DFT results

formula, space group, case, method, result
LVOP, Pnma, at 300 K, r2SCAN+U, κ_L 3.7 W/m·K; isotope-pure lattice thermal conductivity (LTC) 3.7 W/m·K; phonon thermal conductivity for a grain size of 100 nm 3.1 W/m·K; lattice thermal diffusivity 1.4 mm²/s; isochoric volumetric heat capacity 2.63 MJ/(m³ K); heat-capacity-weighted anharmonic linewidth (% of frequency) 3.3
Cs2Sn(NH2)6, P-3, -, r2SCAN+rVV10, first moment of the normalized cesium partial phonon density of states 61 cm^-1; first moment of the normalized tin partial phonon density of states 160 cm^-1; first moment of the normalized nitrogen partial phonon density of states 467 cm^-1; first moment of the normalized hydrogen partial phonon density of states 1621 cm^-1